Calculated properties

tetragonal NbPt2Zn3 (P4/mmm, no. 123) | PET-OMat-S (machine-learned potential) | bulk modulus B 152 GPa